Simulation summary

Calculations on Sr2Hf3O8 (C2/m) (at 3 GPa) with v2-sregTM yield a theoretical band-gap energy of 4.47 eV.